Task: estimate the r²SCAN+rVV10, without spin-orbit coupling, averaged at 300 K, over all directions result for Ba2SbH (R-3m).
Answer: direction-averaged hole mass 0.32 mₑ

Q: What does r²SCAN, averaged at 300 K, over all directions give for Ga4GeS4 (Pa-3)?
A: The direction-averaged hole mass is 1.03 mₑ.

Task: estimate the r²SCAN+rVV10, averaged at 300 K result for CsCuPdS5 (P21/m).
Answer: direction-averaged hole mass 1.23 mₑ

Task: estimate the r²SCAN+rVV10, averaged at 300 K result for calcium indium oxide (CaIn2O4) (Fd-3m).
Answer: direction-averaged hole mass 3.26 mₑ

Task: estimate the r²SCAN+rVV10, without spin-orbit coupling, averaged at 300 K, over all directions result for BaCdPF (P4/nmm).
Answer: direction-averaged hole mass 0.62 mₑ

Task: estimate the r²SCAN+rVV10, averaged at 300 K result for ZnHfN2 (Pna21).
Answer: direction-averaged hole mass 1.91 mₑ

Q: What does r²SCAN, averaged at 300 K, over all directions give for Ba2SiS4 (Pnma)?
A: The direction-averaged hole mass is 1.48 mₑ.

Task: estimate the r²SCAN+rVV10, without spin-orbit coupling, averaged at 300 K, over all directions result for Bi3InTa4O16 (P1).
Answer: direction-averaged hole mass 2.68 mₑ

Task: estimate the r²SCAN+rVV10, averaged at 300 K result for breyite (monocalcium silicate) (P-1).
Answer: direction-averaged hole mass 3.11 mₑ

Q: What does r²SCAN+U+rVV10, without spin-orbit coupling, averaged at 300 K, over all directions give for NaLiNi2I2O12 (P2)?
A: The direction-averaged hole mass is 4.13 mₑ.

Task: estimate the r²SCAN, averaged at 300 K, over all directions result for Ra3GeO5 (I4/mcm).
Answer: direction-averaged hole mass 1.24 mₑ

Q: What does r²SCAN+rVV10, averaged at 300 K give for wurtzite lithium bromide?
A: The direction-averaged hole mass is 1.95 mₑ.

Task: estimate the r²SCAN+rVV10, averaged at 300 K result for Cs2Zn3SnP4 (Ibam).
Answer: direction-averaged hole mass 0.64 mₑ

Task: estimate the r²SCAN, averaged at 300 K, over all directions result for KCu2VS4 (Ama2).
Answer: direction-averaged hole mass 1.66 mₑ

Task: estimate the r²SCAN, averaged at 300 K, over all directions result for ZnAl2S4 (I-4).
Answer: direction-averaged hole mass 1.95 mₑ

Q: What does r²SCAN+rVV10, without spin-orbit coupling, averaged at 300 K, over all directions give for Sr3Ga3N5 (P-1)?
A: The direction-averaged hole mass is 1.47 mₑ.

Q: What does r²SCAN, averaged at 300 K, over all directions give for RbScO2 (P63/mmc)?
A: The direction-averaged hole mass is 3.14 mₑ.

Task: estimate the r²SCAN+rVV10, without spin-orbit coupling, averaged at 300 K, over all directions result for SrZnSe2 (I-42d).
Answer: direction-averaged hole mass 0.50 mₑ

Q: What does r²SCAN+rVV10, without spin-orbit coupling, averaged at 300 K, over all directions give for RbYZnS3 (Cmcm)?
A: The direction-averaged hole mass is 0.93 mₑ.

Task: estimate the r²SCAN, averaged at 300 K, over all directions result for dolomite-type BaSn(BO3)2.
Answer: direction-averaged hole mass 5.51 mₑ

Task: estimate the r²SCAN+rVV10, averaged at 300 K result for copper aluminium ditelluride (CuAlTe2) (I-42d).
Answer: direction-averaged hole mass 0.56 mₑ

Task: estimate the r²SCAN, averaged at 300 K, over all directions result for BaSc2S4 (Pnma).
Answer: direction-averaged hole mass 0.87 mₑ

Task: estimate the r²SCAN, averaged at 300 K, over all directions result for beta-NaFeO2-type zinc germanium dinitride.
Answer: direction-averaged hole mass 1.34 mₑ

Task: estimate the r²SCAN, averaged at 300 K, over all directions result for Cu7AsS6 (P213).
Answer: direction-averaged hole mass 6.34 mₑ

Q: What does r²SCAN, without spin-orbit coupling, averaged at 300 K give for thortveitite-type scandium digermanate (C2/m)?
A: The direction-averaged hole mass is 6.56 mₑ.

Task: estimate the r²SCAN, averaged at 300 K, over all directions result for CuAl5Se8 (F-43m).
Answer: direction-averaged hole mass 1.13 mₑ

Q: What does r²SCAN+rVV10, without spin-orbit coupling, averaged at 300 K, over all directions give for Y3BiS6 (P21/m)?
A: The direction-averaged hole mass is 1.49 mₑ.

Q: What does r²SCAN, averaged at 300 K, over all directions give for Li2SnTeO6 (Pnn2)?
A: The direction-averaged hole mass is 2.83 mₑ.

Q: What does r²SCAN+rVV10, averaged at 300 K give for Mg5CdO6 (C2/m)?
A: The direction-averaged hole mass is 1.29 mₑ.

Experimentally, ZnO (P63mc) has a hole mass of 0.59 m_e (overall value).
Q: What does r²SCAN+rVV10, averaged at 300 K give for rock-salt zinc monoxide (Fm-3m)?
A: The direction-averaged hole mass is 0.94 mₑ.

Task: estimate the r²SCAN+rVV10, averaged at 300 K result for lithium aluminum diselenide (LiAlSe2) (Pna21).
Answer: direction-averaged hole mass 1.27 mₑ

Q: What does r²SCAN+rVV10, without spin-orbit coupling, averaged at 300 K, over all directions give for Bi3WO7 (C2)?
A: The direction-averaged hole mass is 1.82 mₑ.